* C15 HfZn2 (Fd-3m, #227), Ti on the Hf site, 1 of 8 replaced: vdW-DF-cx (remark: doubtful: it includes the strain energy of another functional's geometry) substitution energy 0.07 eV
* CrMn2O6 (Cmce, #64), atomically thin sheet, thickness of 2 layers: PBE+D3(BJ) electron affinity 7.20 eV
* ordered YSc0.5In0.5N2 (I4/mmm, #139), (100) facet, 11.9 Å thick: PBE0 ionization energy 4.33 eV
* wurtzite aluminum phosphide, (11-20) facet, 5.8 Å thick: SevenNet-0 (machine-learned potential) surface energy 0.78 J/m2
* CoNiIn2 (P4/mmm, #123): MACE-MPA-0 (machine-learned potential) volume 15.4 Å³/atom
* NaCl-type scandium monocarbide, (001) facet, 9.3 Å thick: DFT-PBEsol calculated band gap 0.00 eV; vs experiment: bulk ScC (Fm-3m): band gap = 0 eV (a metal, no gap)
* cadmium tin phosphide (R3m, #160): MACE-MPA-0 (machine-learned potential) shear modulus (Hill average) 14.47 GPa, Young's modulus (Hill average) 39.79 GPa, elastic constant C11 79.86 GPa, elastic constant C12 51.47 GPa, elastic constant C13 31.98 GPa, elastic constant C33 87.72 GPa
* IrNiGeSi (Pmm2, #25), (110) facet, 6.8 Å thick: DFT-PBEsol density of states within about 0.2 eV of the Fermi level 0.433 states/eV per atom